Calculated properties

r²SCAN+rVV10 run on clean Si(001)-2×1, strained by −3.0% in its plane, with its top layer of P, reaction 2 P (top layer) → P2(g) + a dimer vacancy (desorption of a group V dimer) at the two atoms of one dimer (bare P and bare P), A = 2.22 nm² per surface cell (remark: for the first to leave a perfect terrace) finished: ZPE(separated products) − ZPE(initial state) = -0.10 eV